Computed values

Crystal  Space group  Case  Method  Remark  Result
cubic Mo3Al  Pm-3n, no. 223  Mo vacancy defect (Vac_Mo)  PBEsol + defect scattering theory  not checked against measurements  residual resistivity per atomic percent in the dilute limit 54.9 μΩ cm per at.%
one Re atom on free-standing pristine monolayer 1T-SnS2  -  -  r²SCAN+rVV10  not checked against measurements; a trap on the path costs more to leave  through-sheet diffusion barrier from where the atom lands 1.48 eV
SiBr2Cl2 adsorbate on a Mo/Si-terminated (110) slab of tetragonal MoSi2  -  -  RPBE//rev-vdW-DF2  the same calculation in rev-vdW-DF2 missed its lab check on binding energies  ΔG_ads (harmonic approximation, 200 °C, 10 Pa) 0.54 eV; ΔG_ads (harmonic approximation, 300 °C, 10 Pa) 0.80 eV; ΔG_ads (harmonic approximation, 400 °C, 10 Pa) 1.05 eV
single K adatom on freestanding graphene with a trivacancy (V3)  -  -  r²SCAN+rVV10  not checked against measurements  through-sheet diffusion barrier from where the atom lands 4.42 eV
Si dangling bond (backed by two N and one O) with P in place of the Si near the interface of SiO2 on Si3N4  -  distance from interface 2 into the amorphous Si3N4: 0.7 Å  HISS  one site in one model; shallow levels aren't counted; the defect moves or rebonds away from this site  most stable defect charge state with the Fermi energy at the amorphous Si3N4 valence-band edge 2 e; stable charge state at the CBM of amorphous Si3N4 -2 e
HfCl4(ads) on clean Cu(110)  -  0.93 intact molecules per nm²  vdW-DF2  -  shortest Hf-Cu bond length between adsorbate and surface 2.85 Å
the reaction NO* → N* + O* on Si-terminated ZrSi2(021) (axes c < a < b)  -  -  harmonic transition-state theory on optB88-vdW//rev-vdW-DF2  the same calculation in rev-vdW-DF2 missed its lab check on barriers; the surface itself rearranges; no saddle was found on the path  decadic logarithm of the forward rate coefficient in s⁻¹ at 200 °C 10.7; decadic logarithm of the forward rate coefficient in s⁻¹ at 300 °C 11.2; decadic logarithm of the forward rate coefficient in s⁻¹ at 400 °C 11.5
clean Si(001) 2×1  -  reaction C2H2(g) → C2H2* (addition to dangling bonds; one C atom bonds to each site) at the two atoms of one dimer (bare Ge and bare Ge), 2.36 nm² slab cell  r²SCAN+rVV10  this method missed its lab check on barriers  energy barrier measured from the adsorbed state 0.21 eV; apparent activation energy (TS relative to the separated reactants) -0.40 eV; reverse activation barrier Ea(rev) 1.61 eV
CH2C(C)C(CH2)CH2* dissociation to CH2CCH2* + CH2CC* on RuAl(100)-Al  -  -  r²SCAN+rVV10//rev-vdW-DF2  the same calculation in rev-vdW-DF2 missed its lab check  activation barrier relative to the adsorbed reactant 1.60 eV
CHC* + O* → C2* + OH* on Ru(0001)  -  -  r²SCAN+rVV10//rev-vdW-DF2  the same calculation in rev-vdW-DF2 missed its lab check  ΔE‡ from the separately adsorbed reactants 2.30 eV
gaseous GaCl(NH2)  -  name: amidochlorogallium  ωB97M-V without VV10//ωB97X-D3(BJ)  -  total dipole moment 2.60 D
cubic cobalt disilicide  Fm-3m, no. 225  freestanding (110) thin film (t = 1.13 nm), thickness: 6 atomic layers, top-side adsorbate: ordered F at 5 atoms/nm², temperature: 300 K, transport direction: [1-10]  r2SCAN  not checked against measurements  Sharvin conductance per unit width with EF shifted by -0.2 eV 8.30 G₀/nm; Sharvin conductance per unit width with EF shifted by -0.1 eV 8.01 G₀/nm; Sharvin conductance per unit width with EF shifted by +0.1 eV 8.93 G₀/nm; Sharvin conductance per unit width with EF shifted by +0.2 eV 8.53 G₀/nm
vacancy-compensated Ca-doped Pca2₁ Hf0.5Zr0.5O2, Ca on 3.12% of cation sites and vacancies on 1.56% of O sites  -  polar-phase (001) in-plane lattice, ε∥ = 0%, this phase in its lowest-energy epitaxial orientation, single quasirandom Zr16Hf15CaO63 supercell  r2SCAN  not checked against measurements  smallest pseudocubic lattice constant 5.056 Å; intermediate axis length of the pseudocubic unit cell 5.098 Å; largest of the three pseudocubic cell lengths 5.269 Å
a-MoO3 with 4.1 OH/nm² (Mo native oxide model)  -  reaction [C2H5O]* + MoCl5 → Cl* + [C2H5O]MoCl4 at a full inhibitor layer of ethanol (bound by EtOH + OH* → C2H5O* + H2O; 3.4 per nm²), lateral cell area 1.46 nm², under 10 Pa of gas  transition-state theory on rev-vdW-DF2//r²SCAN+rVV10  not checked against measurements; from a constrained structure, not a true saddle; in the adsorbed product the ligand only bridges to the surface; one patch of a glass that a learned potential made; the products lie above the transition state; with estimated vibrations  log10 kr (reverse reaction, kr in s⁻¹) at 400 °C 11.1
a single Ru adatom on Ni(100)  -  -  transition-state theory on r²SCAN+rVV10 with RPBE's prefactor  this method missed its lab check on barriers  site-to-site jump frequency per path along the easiest direction at 25 °C 0.0096 s⁻¹; site-to-site jump frequency per path along the easiest direction at 100 °C 7.8 s⁻¹; site-to-site jump frequency per path along the easiest direction at 250 °C 16000 s⁻¹; site-to-site jump frequency per path along the easiest direction at 400 °C 1.1e+06 s⁻¹
amorphous InGaZnO4  -  O atom (bonded to 4 Zn; 2.83 Å from the defect) at interstitial H (charge -1; as H on metal; nearest metals Zn at 1.7 Å, Zn at 1.7 Å, Zn at 2.6 Å, Zn at 2.8 Å and Zn at 3.3 Å)  HSE06 on r²SCAN geometries  such values missed their lab check; a learned potential made the glass; usually not the lowest form at this charge; includes a lasting rearrangement of the glass  electric quadrupole coupling constant C_Q of the O-17 nucleus 2.98 MHz
Si(111) terminated with one H per outermost Si atom  -  etch step (*Si)3SiH + HCl(g) → (*Si)3SiCl + H2(g) (HCl replacing H), lateral cell area of 1.15 nm²  rev-vdW-DF2//r²SCAN+rVV10  r2SCAN+rVV10 missed its lab check on barriers  energy barrier from the adsorbed state 1.25 eV; energy of the transition state relative to the isolated reactants 1.12 eV; reverse barrier from the adsorbed products 2.05 eV; largest cumulative energy rise from any state to a later one on the reaction and desorption pathway 1.25 eV
H/Ge(100)-(2×1) with H-Ge-Ge-H dimers  -  etch step (*Ge)GeF3 + HCl(g) → *GeH + GeClF3(g) (HCl breaking the last Ge-Ge back bond; once the site has reacted with 2 HF), periodic slab with a lateral area of 1.28 nm²  r²SCAN+rVV10  this method missed its lab check on barriers; other bonds change too  activation energy Ea with respect to the adsorbed reactant state 1.66 eV; E(TS) − E(separated reactants) 1.36 eV
hydroxylated monoclinic ZrO2(-111), with 4.5 bridging OH per nm²  -  butylphosphonic acid adsorbed, 1.33 nm² cell, gas at 10 Pa  transition-state theory on r²SCAN+rVV10  not checked against measurements; includes a rearrangement of the surface  log10 of the equilibrium fractional coverage by the intact molecule at 250 °C, ignoring reactions 0.0
Ta(HCl)NCl2(ads) on nitrogen-terminated ε-TaN(10-11)  -  -  r²SCAN+rVV10//rev-vdW-DF2  the same calculation in rev-vdW-DF2 missed its lab check; some starts fell apart, so it may be short-lived  formation energy w.r.t. Ta(s) + HCl(g) + NH3(g) + H2(g) -5.94 eV
a (100) superlattice of rutile TiO2 and GeO2  -  7 and 1 cation planes in turn, stress-free, space group P2/m, the ideal rutile cell's axes, single domain at 0 K and fixed strain  r²SCAN+rVV10 with PBEsol's Born charges and ε∞  this method missed its lab check; undoped rutile TiO2 comes out much too soft  lowest principal value of the static dielectric constant κ 77.3; middle principal value of the diagonalised static permittivity tensor 122; highest principal value of the static permittivity tensor 282
the reaction AlCl2F* → AlClF* + Cl* on Al/Ni-terminated NiAl(110)  -  -  harmonic transition-state theory on rev-vdW-DF2  this method missed its lab check on barriers  decadic logarithm of the forward rate coefficient in s⁻¹ at 200 °C 9.2; decadic logarithm of the forward rate coefficient in s⁻¹ at 300 °C 9.9; decadic logarithm of the forward rate coefficient in s⁻¹ at 400 °C 10.3; log10 of the reverse rate constant in s⁻¹ at 300 °C, per site at unit coverages 11.7; log10 of the reactive uptake coefficient per gas-surface collision at T = 300 °C 0.0
free pair of neutral bromine and cadmium atoms  -  lowest-energy electronic solution found, head-on encounter, energy as ECM  scalar-relativistic r²SCAN  not checked against measurements  r_min(E = 1000 eV) 0.662 Å; r_min(E = 3000 eV) 0.4695 Å
the reaction CH2C* → CHC* + H* on Ir(111) precovered with 7.8 O per nm²  -  1.03 nm² cell  rev-vdW-DF2  this method missed its lab check on clean surfaces' barriers  activation barrier relative to the adsorbed reactant 1.89 eV; reverse activation energy relative to the separately adsorbed products 0.62 eV; change in apparent activation energy relative to the clean surface, both measured from the gas phase 1.51 eV